Computed values

Li3Ga(BO3)2 in P-1 by hybrid DFT (HSE06) -> calculated E$_{g}$ 6.19 eV